Relaxed structures from a DFT study of Al(acac)I adsorbed on Al-terminated NiAl(100)

They can include metastable forms and reference structures, such as a clean host or a free molecule. Learned potentials proposed many of the starting structures, and made any amorphous part.

A slab (Al49C5H7INi36O2), relaxed in rev-vdW-DF2 with the first 48 atoms held:
100
Lattice="10.3862 0 0 -3.9947 9.5872 0 0 0 27.5" pbc="T T F"
Al 1.997 0.4 6
Al 5.992 1.198 6
Al -0.399 1.997 6
Al 3.595 2.796 6
Al 7.59 3.595 6
Al 1.198 4.394 6
Al 5.193 5.193 6
Al -1.198 5.992 6
Al 2.796 6.791 6
Al 6.791 7.59 6
Al 0.399 8.389 6
Al 4.394 9.188 6
Ni 0 0 7.44
Ni 3.995 0.799 7.44
Ni 7.989 1.598 7.44
Ni 1.598 2.397 7.44
Ni 5.593 3.196 7.44
Ni -0.799 3.995 7.44
Ni 3.196 4.794 7.44
Ni 7.19 5.593 7.44
Ni 0.799 6.392 7.44
Ni 4.794 7.19 7.44
Ni -1.598 7.989 7.44
Ni 2.397 8.788 7.44
Al 1.997 0.4 8.881
Al 5.992 1.198 8.881
Al -0.399 1.997 8.881
Al 3.595 2.796 8.881
Al 7.59 3.595 8.881
Al 1.198 4.394 8.881
Al 5.193 5.193 8.881
Al -1.198 5.992 8.881
Al 2.796 6.791 8.881
Al 6.791 7.59 8.881
Al 0.399 8.389 8.881
Al 4.394 9.188 8.881
Ni 0 0 10.321
Ni 3.995 0.799 10.321
Ni 7.989 1.598 10.321
Ni 1.598 2.397 10.321
Ni 5.593 3.196 10.321
Ni -0.799 3.995 10.321
Ni 3.196 4.794 10.321
Ni 7.19 5.593 10.321
Ni 0.799 6.392 10.321
Ni 4.794 7.19 10.321
Ni -1.598 7.989 10.321
Ni 2.397 8.788 10.321
Al 2 0.394 11.763
Al 6.008 1.2 11.766
Al -0.405 1.998 11.763
Al 3.599 2.791 11.77
Al 7.571 3.596 11.771
Al 1.192 4.395 11.771
Al 5.165 5.178 11.764
Al -1.203 6.008 11.766
Al 2.793 6.759 11.764
Al 6.797 7.625 11.762
Al 0.407 8.372 11.771
Al 4.424 9.207 11.762
Ni 4.004 0.799 13.242
Ni 1.595 2.392 13.197
Ni -0.803 4.003 13.243
Ni 7.121 5.638 13.158
Ni 4.797 7.196 13.196
Ni 2.465 8.742 13.157
Ni 8.021 1.629 13.296
Ni 5.539 3.175 13.297
Ni 3.155 4.732 13.299
Ni 0.8 6.334 13.297
Ni -1.581 8.03 13.296
Ni 0.042 0.064 13.351
Al 2.062 0.407 14.645
Al 6.026 1.139 14.558
Al -0.417 2.06 14.645
Al 7.536 3.667 14.572
Al 5.171 5.215 14.607
Al -1.266 6.001 14.558
Al 2.825 6.779 14.607
Al 6.776 7.59 14.591
Al 0.486 8.367 14.572
Al 4.4 9.174 14.591
Al 3.58 2.778 14.711
Al 1.187 4.374 14.711
O 2.277 0.845 16.412
O -0.096 2.426 16.412
C 3.063 2.22 16.638
C 0.871 3.682 16.639
H 4.851 1.067 17.113
H -0.881 4.885 17.114
C 2.028 3.042 17.394
Al 0.925 1.387 17.515
C 4.218 1.858 17.549
C 0.092 4.607 17.549
H 4.848 2.745 17.719
H 0.668 5.531 17.718
H 2.461 3.691 18.163
H 3.86 1.493 18.53
H -0.104 4.136 18.532
I 6.069 9.103 18.637

A slab (Al49C5H7INi36O2), relaxed in rev-vdW-DF2 with the first 48 atoms held:
100
Lattice="10.3862 0 0 -3.9947 9.5872 0 0 0 27.5" pbc="T T F"
Al 1.997 0.4 6
Al 5.992 1.198 6
Al -0.399 1.997 6
Al 3.595 2.796 6
Al 7.59 3.595 6
Al 1.198 4.394 6
Al 5.193 5.193 6
Al -1.198 5.992 6
Al 2.796 6.791 6
Al 6.791 7.59 6
Al 0.399 8.389 6
Al 4.394 9.188 6
Ni 0 0 7.44
Ni 3.995 0.799 7.44
Ni 7.989 1.598 7.44
Ni 1.598 2.397 7.44
Ni 5.593 3.196 7.44
Ni -0.799 3.995 7.44
Ni 3.196 4.794 7.44
Ni 7.19 5.593 7.44
Ni 0.799 6.392 7.44
Ni 4.794 7.19 7.44
Ni -1.598 7.989 7.44
Ni 2.397 8.788 7.44
Al 1.997 0.4 8.881
Al 5.992 1.198 8.881
Al -0.399 1.997 8.881
Al 3.595 2.796 8.881
Al 7.59 3.595 8.881
Al 1.198 4.394 8.881
Al 5.193 5.193 8.881
Al -1.198 5.992 8.881
Al 2.796 6.791 8.881
Al 6.791 7.59 8.881
Al 0.399 8.389 8.881
Al 4.394 9.188 8.881
Ni 0 0 10.321
Ni 3.995 0.799 10.321
Ni 7.989 1.598 10.321
Ni 1.598 2.397 10.321
Ni 5.593 3.196 10.321
Ni -0.799 3.995 10.321
Ni 3.196 4.794 10.321
Ni 7.19 5.593 10.321
Ni 0.799 6.392 10.321
Ni 4.794 7.19 10.321
Ni -1.598 7.989 10.321
Ni 2.397 8.788 10.321
Al 3.613 2.799 11.749
Al 1.204 4.379 11.718
Al -1.237 6 11.743
Al 0.398 8.384 11.747
Al 1.995 0.381 11.764
Al 6.039 1.184 11.768
Al -0.402 1.996 11.765
Al 7.585 3.606 11.757
Al 5.201 5.208 11.784
Al 2.797 6.788 11.768
Al 6.75 7.611 11.798
Al 4.402 9.191 11.802
Ni 0.763 6.351 13.145
Ni 4.055 0.796 13.157
Ni 1.624 2.365 13.211
Ni 5.629 3.165 13.215
Ni -0.788 4.01 13.186
Ni 3.186 4.802 13.213
Ni -0.008 0.105 13.318
Ni 8.061 1.653 13.336
Ni 7.143 5.658 13.342
Ni -1.615 7.976 13.266
Ni 2.395 8.717 13.253
Ni 4.673 7.169 13.356
Al 1.247 4.33 14.489
Al 2.074 0.401 14.591
Al 6.02 1.169 14.601
Al 3.642 2.757 14.566
Al 7.595 3.651 14.572
Al 5.137 5.144 14.628
Al -1.195 6.008 14.568
Al 6.722 7.671 14.599
Al 0.401 8.406 14.574
Al 4.366 9.207 14.64
Al -0.347 2.087 14.731
Al 2.656 6.751 14.792
O 1.016 4.133 16.311
O -0.895 5.918 16.425
C 0.022 3.048 16.608
Al 1.002 5.937 16.803
C -1.243 3.63 17.104
C -1.66 4.926 17.071
H 6.941 6.121 17.168
H 1.593 1.699 17.258
C 0.66 2.135 17.649
H 8.503 2.938 17.662
C 7.564 5.479 17.817
H -0.022 1.307 17.9
H 6.935 4.681 18.234
H 0.898 2.69 18.572
H -2.451 6.113 18.64
I 1.147 6.279 19.308

A slab (Al49C5H7INi36O2), relaxed in rev-vdW-DF2 with the first 48 atoms held:
100
Lattice="10.3862 0 0 -3.9947 9.5872 0 0 0 27.5" pbc="T T F"
Al 1.997 0.4 6
Al 5.992 1.198 6
Al -0.399 1.997 6
Al 3.595 2.796 6
Al 7.59 3.595 6
Al 1.198 4.394 6
Al 5.193 5.193 6
Al -1.198 5.992 6
Al 2.796 6.791 6
Al 6.791 7.59 6
Al 0.399 8.389 6
Al 4.394 9.188 6
Ni 0 0 7.44
Ni 3.995 0.799 7.44
Ni 7.989 1.598 7.44
Ni 1.598 2.397 7.44
Ni 5.593 3.196 7.44
Ni -0.799 3.995 7.44
Ni 3.196 4.794 7.44
Ni 7.19 5.593 7.44
Ni 0.799 6.392 7.44
Ni 4.794 7.19 7.44
Ni -1.598 7.989 7.44
Ni 2.397 8.788 7.44
Al 1.997 0.4 8.881
Al 5.992 1.198 8.881
Al -0.399 1.997 8.881
Al 3.595 2.796 8.881
Al 7.59 3.595 8.881
Al 1.198 4.394 8.881
Al 5.193 5.193 8.881
Al -1.198 5.992 8.881
Al 2.796 6.791 8.881
Al 6.791 7.59 8.881
Al 0.399 8.389 8.881
Al 4.394 9.188 8.881
Ni 0 0 10.321
Ni 3.995 0.799 10.321
Ni 7.989 1.598 10.321
Ni 1.598 2.397 10.321
Ni 5.593 3.196 10.321
Ni -0.799 3.995 10.321
Ni 3.196 4.794 10.321
Ni 7.19 5.593 10.321
Ni 0.799 6.392 10.321
Ni 4.794 7.19 10.321
Ni -1.598 7.989 10.321
Ni 2.397 8.788 10.321
Al 2.006 0.393 11.739
Al 3.611 2.802 11.743
Al 5.173 5.179 11.738
Al 6.79 7.605 11.727
Al 6.019 1.188 11.786
Al -0.413 2.023 11.758
Al 7.597 3.57 11.771
Al 1.196 4.423 11.775
Al -1.192 5.998 11.783
Al 2.759 6.785 11.785
Al 0.428 8.368 11.788
Al 4.382 9.187 11.78
Ni 1.62 2.413 13.125
Ni -0.004 0.051 13.206
Ni 4.02 0.792 13.166
Ni 7.155 5.599 13.151
Ni 4.779 7.17 13.192
Ni -1.578 7.981 13.237
Ni 8.024 1.542 13.314
Ni 5.601 3.192 13.261
Ni -0.814 4.054 13.261
Ni 3.198 4.763 13.301
Ni 0.709 6.374 13.393
Ni 2.43 8.787 13.378
Al 2.014 0.445 14.543
Al 6.802 7.671 14.476
Al 5.984 1.222 14.644
Al -0.336 2.035 14.582
Al 3.578 2.739 14.574
Al 7.613 3.568 14.593
Al 1.195 4.342 14.631
Al 5.211 5.179 14.565
Al 2.796 6.751 14.593
Al 0.37 8.429 14.642
Al 4.464 9.139 14.727
Al -1.331 5.98 14.797
O 6.522 7.769 16.299
O 5.449 5.386 16.421
C 5.189 8.388 16.599
Al 7.207 6.101 16.797
C 4.36 6.007 17.066
C 4.246 7.364 17.096
H -0.267 0.648 17.245
H 3.184 4.21 17.189
C 5.43 9.476 17.639
H 3.39 7.756 17.656
C 3.507 5.053 17.826
H 8.48 0.393 17.894
H 2.618 5.548 18.238
H 5.867 9.055 18.561
H 4.099 4.627 18.654
I 7.474 5.838 19.302

A slab (Al49C5H7INi36O2), relaxed in rev-vdW-DF2 with the first 48 atoms held:
100
Lattice="10.3862 0 0 -3.9947 9.5872 0 0 0 27.5" pbc="T T F"
Al 1.997 0.4 6
Al 5.992 1.198 6
Al -0.399 1.997 6
Al 3.595 2.796 6
Al 7.59 3.595 6
Al 1.198 4.394 6
Al 5.193 5.193 6
Al -1.198 5.992 6
Al 2.796 6.791 6
Al 6.791 7.59 6
Al 0.399 8.389 6
Al 4.394 9.188 6
Ni 0 0 7.44
Ni 3.995 0.799 7.44
Ni 7.989 1.598 7.44
Ni 1.598 2.397 7.44
Ni 5.593 3.196 7.44
Ni -0.799 3.995 7.44
Ni 3.196 4.794 7.44
Ni 7.19 5.593 7.44
Ni 0.799 6.392 7.44
Ni 4.794 7.19 7.44
Ni -1.598 7.989 7.44
Ni 2.397 8.788 7.44
Al 1.997 0.4 8.881
Al 5.992 1.198 8.881
Al -0.399 1.997 8.881
Al 3.595 2.796 8.881
Al 7.59 3.595 8.881
Al 1.198 4.394 8.881
Al 5.193 5.193 8.881
Al -1.198 5.992 8.881
Al 2.796 6.791 8.881
Al 6.791 7.59 8.881
Al 0.399 8.389 8.881
Al 4.394 9.188 8.881
Ni 0 0 10.321
Ni 3.995 0.799 10.321
Ni 7.989 1.598 10.321
Ni 1.598 2.397 10.321
Ni 5.593 3.196 10.321
Ni -0.799 3.995 10.321
Ni 3.196 4.794 10.321
Ni 7.19 5.593 10.321
Ni 0.799 6.392 10.321
Ni 4.794 7.19 10.321
Ni -1.598 7.989 10.321
Ni 2.397 8.788 10.321
Al 0.411 8.387 11.728
Al 1.964 0.392 11.764
Al 5.977 1.206 11.763
Al -0.398 1.991 11.757
Al 3.589 2.809 11.758
Al 7.594 3.612 11.756
Al 1.223 4.392 11.758
Al 5.203 5.235 11.791
Al -1.21 5.974 11.75
Al 2.832 6.797 11.782
Al 6.768 7.579 11.801
Al 4.396 9.153 11.775
Ni 7.983 1.578 13.143
Ni 0.809 6.408 13.123
Ni -1.569 7.959 13.142
Ni 3.942 0.758 13.165
Ni 1.569 2.385 13.242
Ni 5.613 3.254 13.232
Ni -0.766 3.982 13.233
Ni 10.318 0.006 13.292
Ni 3.246 4.82 13.29
Ni 2.392 8.794 13.252
Ni 7.211 5.581 13.359
Ni 4.787 7.24 13.458
Al 3.565 2.749 14.537
Al 2.005 0.354 14.613
Al 5.868 1.183 14.573
Al -0.361 2.02 14.638
Al 7.673 3.536 14.591
Al 1.222 4.443 14.579
Al -1.128 6 14.587
Al 2.719 6.807 14.641
Al 6.879 7.625 14.64
Al 0.373 8.363 14.586
Al 5.211 5.183 14.681
Al 4.315 9.292 14.723
O 7.937 2.92 16.354
C 9.17 2.049 16.51
C 8.802 0.595 16.818
Al 6.326 2.17 16.84
H 5.703 9.542 16.841
H -0.148 3.704 17.421
I 5.128 4.485 17.542
C -0.419 2.661 17.653
C 7.834 0.213 17.763
H 0.513 2.094 17.805
H 4.654 7.818 18.046
O 6.857 1.015 18.123
H 2.863 7.928 18.071
C 3.801 8.432 18.361
H -0.991 2.652 18.598
H 3.793 8.517 19.459
